First-principles data

Within HSE06 + transition-state theory with a kT/h prefactor, O-vacancy defect near the interface of an amorphous HfO2 film on amorphous In2O3 (2.6 Å into the amorphous In2O3 from interface 2, total charge +1, reaction: H in the O vacancy → the vacancy + H on a nearby anion) (remark: one path at one site in one model; may include a change elsewhere in the stack; not checked against measurements) is found to have a log10(kf/s⁻¹) with zero-point energy correction at 125 °C of -2.9 and a log10(kf/s⁻¹) with zero-point energy correction at 400 °C of 3.8.

The reaction O-H* + Hf(NEtMe)4 → O-Hf(NEtMe)3* + HNEtMe (Hf(NEtMe)4 = tetrakis(ethylmethylamido)hafnium) on β-Si3N4(0001) with 6.0 OH and 6.0 NH per nm² (1.50 nm² cell, gas at 10 Pa) was studied in transition-state theory on r2SCAN+rVV10 (remark: this method missed its lab check on sticking probabilities; an upper limit; no saddle was found; the slab has a lower form), where its log10 of the reaction probability at 250 °C equals 0.0.

Within RPBE//r2SCAN+rVV10, the reaction P (second layer) + Si (top layer) → P (top layer) + Si (second layer) (direct exchange between the top two layers; the two bonded atoms swap places directly, with no adatom or vacancy to help) on clean Si(001)-(2×1) under +3.0% biaxial strain (2.51 nm² cell) (remark: not checked against measurements; a bare dimer is flat rather than buckled in some state; its electronic state is in doubt; on this stretched face a flat dimer may be lower) is found to have an energy barrier of the reverse step of 1.73 eV.

the reaction MoOCl4(g) + 1/2 (CH3)3CNH2(g) → Mo(s) + 1/2 CH3CN(g) + CO(g) + 4 HCl(g) was studied in r2SCAN+rVV10//rev-vdW-DF2 (remark: this method missed its lab check, putting depositions too far uphill), where its reaction energy (electronic) equals 4.21 eV, its ΔG_rxn (200 °C, each gas at 1 bar) equals 1.01 eV, its ΔG_rxn (300 °C, each gas at 1 bar) equals 0.44 eV and its ΔG_rxn (400 °C, each gas at 1 bar) equals -0.12 eV.

A Zn atom (bonded to 4 O; 2.58 Å from the defect) at interstitial H (charge +1; as a hydroxyl; nearest metals Ga at 2.4 Å, Zn at 2.6 Å, In at 2.6 Å, Ga at 3.1 Å and Ga at 3.5 Å) in amorphous In-Ga-Zn oxide (In:Ga:Zn = 1:1:4) was studied in LAK on r2SCAN geometries (remark: such values missed their lab check; a learned potential made the glass), where its C_Q (e²qQ/h) of ⁶⁷Zn equals -22.1 MHz.

Within ωB97M-V with measured sublimation enthalpies and rev-vdW-DF2's formation energy of the solid, the reaction [RuCl2(CO)3]2(g) + 5/3 Si3H8(g) → Ru2Si3(s) + 2 SiCl2(g) + 6 CO(g) + 20/3 H2(g) (remark: this method missed its lab check) is found to have a reaction enthalpy ΔH at T = 298 K of -0.79 eV.

Within PBEsol, iron in an interstitial position in wurtzite gallium nitride (in the lowest form on its migration path) (remark: the supercell may bias an open shell's anisotropy; not checked against measurements) is found to have a minimum principal component of the elastic dipole tensor, charge state +2, Fermi level at the valence band maximum (positive for expansion) of 15.5 eV, a middle eigenvalue of the elastic dipole tensor, charge state +2, EF at the valence band maximum (positive for lattice expansion) of 18.3 eV and a largest principal value of the elastic dipole tensor in charge state +2 with the Fermi level at the VBM (positive for lattice expansion) of 18.3 eV.

the aqueous cleavage of the Si-N bond of Si(NHSiH3)3-NH2 (a cluster model of silicon nitride) by water (helped by acetic acid) (3 further explicit waters, etchant at 1 mol/L, associative path) was studied in LC-ωPBE-D3(BJ)/SMD//B3LYP-D4 (remark: this method missed its lab check; ωB97M-V's Si-N barriers are far below those from measured etch rates), where its maximum Gibbs energy rise from the reactants or any minimum to a later transition state at 25 °C equals 45.2 kJ mol⁻¹ and its log10 of the reaction rate per bond in 1/s from the Eyring equation at 25 °C with 1 M etchant equals 4.9.